First-principles data

GaN in P63mc, substitutional Sc on the Ga site at a perfect basal ⟨a⟩ screw dislocation, Burgers vector 1/3⟨11-20⟩, line along ⟨11-20⟩, core structure: shuffle set, in the middle of a six-membered ring, one defect per 12.7 Å of line by r²SCAN → Sc nearest-neighbour distance at the dislocation core (q = 0) 2.10 Å, Löwdin charge on Sc at the dislocation core in charge state 0 1.28 e, distance from the dislocation core center to the most stable site, q = 0 1.3 Å, Voronoi excess volume, before segregation, of its most favourable core site at charge 0 2.1 %
SiC in P63mc, Sc_Si at the C-core 30° Shockley partial in the basal plane, 4H polytype, Burgers vector 1/3⟨1-100⟩, line along ⟨11-20⟩, glide plane (0001), core structure: glide set, with its core atoms paired along the line, one defect per 12.3 Å of line by r²SCAN → Sc nearest-neighbour distance at the dislocation core (q = -1) 2.10 Å, Löwdin charge on Sc at the dislocation core in charge state -1 1.08 e, distance from the dislocation core center to the most stable site, q = -1 2.7 Å, Voronoi excess volume, before segregation, of its most favourable core site at charge -1 4.2 %